First-principles data

According to HSE06, NaGdGe38Se32S8 [P1, no. 1] has a theoretical electronic band gap of 1.69 eV.